crystal & space group & system & functional & remark & result & experimental value \\
\hline
Y-Sc-Pd-Sn compound YScPd$_4$Sn$_2$ & R$\bar{3}$m & (11$\bar{2}$0)-oriented surface, 4.6 Å slab & HSE06 & doubtful & N(E) within ~0.2 eV of E$_F$ 0.291 states/eV per atom & - \\
AlPtW$_4$MoTi & Pm & - & PBEsol & - & incompressibility 262 GPa & - \\
Y-Ni compound YNi$_3$ & C2/m & substitutional lutetium impurity at the yttrium site (16-fold site), on 1 of 9 sublattice sites & r²SCAN & doubtful: two programs disagree under PBEsol & total magnetic moment per cell 5.835 Bohr magnetons & - \\
zinc monoxide & - & substitutional tantalum impurity at the zinc site, on 1 of 18 sublattice sites & PBEsol & - & computed widest band gap in the vicinity of the Fermi level 0.607 eV; computed energy gap between occupied and unoccupied states 0.000 eV & undoped ZnO (wurtzite, P63mc): band gap 3.2 eV \\
In7GaAsSb7 & Cm & P substituting for Sb (site 1 of 7), 1 in 21 & LDA & doubtful: it includes the strain energy of another functional's geometry & ΔE$_{sub}$ -0.09 eV & - \\
thulium platinum phosphide TmPtP & P$\bar{6}$m2 & neutral phosphorus-on-platinum antisite defect, calculated in a cell of 24 atoms & PBEsol & - & average outward displacement of the defect's nearest neighbors 0.090 Å; max. displacement of host atoms 0.090 Å & - \\
Ni-Al compound Ni$_2$Al & Pnma & - & PBEsol & - & ΔH$_f$ -0.53 eV/atom & - \\
Zr4Ti2NbN7 & R-3m & - & MACE-MPA-0 (machine-learned potential) & - & polycrystalline shear modulus in the Voigt-Reuss-Hill approximation 125.7 GPa; Young's modulus (Voigt–Reuss–Hill average) 325.2 GPa; C$_{11}$ 420.5 GPa; C$_{12}$ 169.9 GPa; C$_{13}$ 198.4 GPa; C$_{33}$ 386.5 GPa & - \\
Mo$_2$Nb$_2$S$_7$Se & P3m1 & neutral sulfur vacancy (site 6 of 7), calculated in a cell of 36 atoms & r²SCAN & - & N(E) within ~0.4 eV of E$_F$ 0.428 states/eV per atom & - \\
scandium aluminum niobium oxide Sc$_2$AlNbO$_7$ & Cm & - & SevenNet-l3i5 (machine-learned potential) & - & average volume per atom 13.5 A^3/atom & - \\
Fe3Pt4Ni2 & C2/m & (001) surface, 7.6 Å film & r²SCAN & - & N(E) within ~0.2 eV of E$_F$ 0.671 states/eV per atom; DOS spin polarization near E$_F$ -59.34 %; maximum local spin moment 3.478 Bohr magnetons & - \\
Zr-Co-Ga compound ZrCoGa & P$\bar{6}$2m & (10$\bar{1}$0)-oriented surface, 13.9 Å slab & PBEsol & - & N(E) within ~0.2 eV of E$_F$ 0.798 states/eV per atom & - \\
Mg3Au4Zn & P4/mmm & (110) surface, 9.2 Å film & vdW-DF2 & doubtful: it includes the strain energy of another functional's geometry & γ$_{surf}$ 0.48 J/m^2 & - \\
Sc-Ir-Ni compound Sc$_3$Ir$_2$Ni & P$\bar{3}$m1 & - & HSE12 & - & N(E) within ~0.4 eV of E$_F$ 0.354 states/eV per atom & - \\
AtBr3 & Cmc21 & - & rVV10 & - & density 5.270 g/cm³; average nearest-neighbor distance 2.776 Å; lattice constant a 7.048 Å; cell length b 9.383 Å; c 8.571 Å; mean nearest-neighbour distance of Br 2.798 Å & - \\
potassium lithium zinc telluride KLiZnTe$_2$ & I$\bar{4}$m2 & (100)-oriented surface, 8.7 Å slab & r²SCAN & - & average nearest-neighbor distance 2.786 Å; film thickness (nucleus to nucleus) 9.985 Å; min. internuclear distance 2.566 Å & - \\